DFT results

At the r2SCAN level, KAcRhO3 (space group C2/m) shows a formation energy per atom of -2.1 eV atom⁻¹.
At the r2SCAN+U level, Sr₃HfV₂O₉ (strontium hafnium vanadium oxide) (space group C2, #5) shows a V spin moment magnitude (with SOC) of 0.75 Bohr magnetons.